Calculated properties

[DFT (PBEsol)] Hf6GeAs2 (P31m), Ti atom occupying a Hf lattice site (TiHf) (12-fold site), on 1 of 18 sublattice sites: electronic density of states near the Fermi level (within about 0.4 eV) = 0.477 states/eV per atom
[HSE06 hybrid DFT] Sc2Ir3Ga (P-3m1): electronic density of states near the Fermi level (within about 0.4 eV) = 0.083 states/eV per atom
[DFT (PBEsol)] HfTa2NbC4 (Pmm2), neutral missing Nb atom (VNb), 32-atom simulation cell (remark: doubtful): electronic density of states near the Fermi level (within about 0.4 eV) = 0.271 states/eV per atom
[DFT (PBEsol)] ScHfBi (P4/nmm): electronic density of states near the Fermi level (within about 0.4 eV) = 0.841 states/eV per atom